HSE run on Cu3Au-type MnPd3, (111)-oriented surface, 8.9 Å film (remark: doubtful: it includes the strain energy of another functional's geometry) finished: surface energy per unit area = 1.28 J/m2
HISS run on Sr2LuNbO6 double perovskite, (010)-oriented surface, 11.6 Å film (remark: doubtful: it includes the strain energy of another functional's geometry) finished: surface energy per unit area = 1.28 J/m2
r²SCAN run on Rh2AgGa2 [P4/mbm], (100) surface, 7.1 Å film finished: surface energy per unit area = 1.78 J/m2
GGA-PBEsol run on Pt2Cu [R-3m], (0001) surface, 13.2 Å film finished: surface energy per unit area = 1.19 J/m2
HISS run on Sc3NiAl3Si2 [P-62m, hexagonal], (10-10)-oriented surface, 22.7 Å film (remark: doubtful: it includes the strain energy of another functional's geometry) finished: surface energy per unit area = 1.42 J/m2
GGA-PBEsol run on orthorhombic platinum silicide, (110)-oriented surface, 9.1 Å film finished: surface energy per unit area = 1.68 J/m2
GGA-PBEsol run on Ba2Ca3Ag2 [C2/m, monoclinic], (110)-oriented surface, 12.6 Å film finished: surface energy per unit area = 0.56 J/m2
r²SCAN run on LaRu2GeSi [I4mm, tetragonal], (100)-oriented surface, 8.5 Å film finished: surface energy per unit area = 2.00 J/m2